Simulation summary

Task: estimate the Boltzmann transport with scattering in proportion to the density of states (r2SCAN's bands fitted to HSE06's, with spin-orbit coupling) result for Li4SrBi2 (P63/mmc, hexagonal) (temperature: 600, bands: hse06).
Answer: undoped Seebeck coefficient at 600 K (scattering rate proportional to the DOS) 262 uV/K

Task: estimate the scattering in proportion to the density of states in r2SCAN with spin-orbit coupling result for PtUO4 (C2/m) (temperature: 600).
Answer: undoped Seebeck coefficient at 600 K (scattering rate proportional to the DOS) 544 uV/K

Q: What does scattering in proportion to the density of states in r2SCAN with spin-orbit coupling give for TiSe3 (Cmcm) (temperature: 600)?
A: The undoped Seebeck coefficient at 600 K (scattering rate proportional to the DOS) is 15 uV/K.

Q: What does Boltzmann transport with scattering in proportion to the density of states (r2SCAN's bands fitted to HSE06's, with spin-orbit coupling) give for PbTe (P63/mmc) (temperature: 600, bands: hse06)?
A: The undoped Seebeck coefficient at 600 K (scattering rate proportional to the DOS) is -11 uV/K.

Task: estimate the scattering in proportion to the density of states in r2SCAN with spin-orbit coupling result for PdBr2 (Pnnm) (temperature: 600).
Answer: undoped Seebeck coefficient at 600 K (scattering rate proportional to the DOS) 352 uV/K

Q: What does scattering in proportion to the density of states in r2SCAN with spin-orbit coupling give for Cu2ZnGeTe4 (Pmm2, orthorhombic) (temperature: 600)?
A: The undoped Seebeck coefficient at 600 K (scattering rate proportional to the DOS) is -10 uV/K.

Task: estimate the Boltzmann transport with scattering in proportion to the density of states (r2SCAN's bands fitted to HSE06's, with spin-orbit coupling) result for Ca2PtH4 (I4/mmm, tetragonal) (temperature: 600, bands: hse06).
Answer: undoped Seebeck coefficient at 600 K (scattering rate proportional to the DOS) 4 uV/K

Q: What does scattering in proportion to the density of states in r2SCAN with spin-orbit coupling give for GaGeTe (R-3m) (temperature: 600)?
A: The undoped Seebeck coefficient at 600 K (scattering rate proportional to the DOS) is -265 uV/K.

Task: estimate the scattering in proportion to the density of states in r2SCAN with spin-orbit coupling result for UOI4 (I4/m, tetragonal).
Answer: undoped Seebeck coefficient at 600 K (scattering rate proportional to the DOS) 139 uV/K, n-type Seebeck coefficient S (n = 10²⁰ cm⁻³, T = 600 K, scattering rate ∝ DOS) 162 uV/K and Seebeck coefficient α at 600 K for 10²⁰ cm⁻³ hole doping with relaxation time τ ∝ 1/DOS 111 uV/K

Q: What does scattering in proportion to the density of states in r2SCAN with spin-orbit coupling give for praseodymium trihydride (I4/mmm, tetragonal)?
A: The undoped Seebeck coefficient at 600 K (scattering rate proportional to the DOS) is -135 uV/K, the n-type Seebeck coefficient S (n = 10²⁰ cm⁻³, T = 600 K, scattering rate ∝ DOS) is -149 uV/K and the Seebeck coefficient α at 600 K for 10²⁰ cm⁻³ hole doping with relaxation time τ ∝ 1/DOS is 203 uV/K.

Q: What does scattering in proportion to the density of states in r2SCAN with spin-orbit coupling give for RbLiCd2Bi2 (P-3m1) (temperature: 600)?
A: The undoped Seebeck coefficient at 600 K (scattering rate proportional to the DOS) is -78 uV/K.

Q: What does scattering in proportion to the density of states in r2SCAN give for Cu2ZnSiTe4 (Pmm2, orthorhombic) (temperature: 600)?
A: The undoped Seebeck coefficient at 600 K (scattering rate proportional to the DOS) is -40 uV/K.

Q: What does Boltzmann transport with scattering in proportion to the density of states (r2SCAN's bands fitted to HSE06's, with spin-orbit coupling) give for Y2GeCl2 (R-3m, rhombohedral) (temperature: 600, bands: hse06)?
A: The undoped Seebeck coefficient at 600 K (scattering rate proportional to the DOS) is -227 uV/K.

Task: estimate the scattering in proportion to the density of states in r2SCAN with spin-orbit coupling result for mercury(I) oxide (C2/c, monoclinic) (temperature: 600).
Answer: undoped Seebeck coefficient at 600 K (scattering rate proportional to the DOS) -399 uV/K

Task: estimate the scattering in proportion to the density of states in r2SCAN with spin-orbit coupling result for Y2SiCl2 (R-3m, rhombohedral) (temperature: 600).
Answer: undoped Seebeck coefficient at 600 K (scattering rate proportional to the DOS) -257 uV/K

Q: What does scattering in proportion to the density of states in r2SCAN with spin-orbit coupling give for Cu2MgHfSe4 (Pm) (temperature: 600)?
A: The undoped Seebeck coefficient at 600 K (scattering rate proportional to the DOS) is 98 uV/K.